Q: What does DD-PBE0 on HSE06 geometries give for the Nb–Mg complex (Nb(Hf)–Mg(Hf)) in monoclinic HfO2 (charge -2, spin 1/2, about C1 symmetry, nucleus: Mg with 6 O at 2.05 to 2.28 Å, part of the defect, 3.78 Å from the atom with the most spin)?
A: The ²⁵Mg quadrupolar coupling constant CQ is -2.60 MHz and the spin-up minus spin-down electron count in the atom's Voronoi cell is 0.002 electrons.

Q: What does HSE06 give for Na on Mg's site next to interstitial H in MgO (space group Fm-3m) (charge -1, spin 1/2, about C3v symmetry, nucleus: Mg with 6 O at 2.05 to 2.14 Å, 3.45 Å from the atom with the most spin, mean of 6 alike) (remark: this charge is never the stable one)?
A: The ²⁵Mg quadrupolar coupling constant CQ is -2.67 MHz, the asymmetry of the EFG tensor is 0.07 and the spin-up minus spin-down electron count in the atom's Voronoi cell is 0.001 electrons.

Q: What does HSE06 give for Ca on Al's site next to Mg on Al's site in wurtzite AlN (space group P63mc) (charge 0, spin 1, about Cs symmetry, nucleus: Mg with 4 N at 2.00 to 2.06 Å, part of the defect, 3.3 Å from the atom with the most spin) (remark: the ground state is unsure)?
A: The ²⁵Mg quadrupolar coupling constant CQ is 8.45 MHz, the asymmetry of the EFG tensor is 0.06, the spin-up minus spin-down electron count in the atom's Voronoi cell is -0.002 electrons, the local s-channel spin population (PAW-sphere projection) is -0.002 electrons, the p-orbital spin population in the atom's PAW sphere is -0.001 electrons and the d-projected spin magnetization within the atom's PAW sphere is 0.002 electrons.

Q: What does r²SCAN on HSE06 geometries give for Mg on Zr's site next to Y on Zr's site in monoclinic ZrO2 (space group P21/c) (charge 0, spin 1/2, about C1 symmetry, nucleus: Mg with 6 O at 1.98 to 2.30 Å, part of the defect, 2.3 Å from the atom with the most spin)?
A: The ²⁵Mg quadrupolar coupling constant CQ is 4.58 MHz and the spin-up minus spin-down electron count in the atom's Voronoi cell is 0.002 electrons.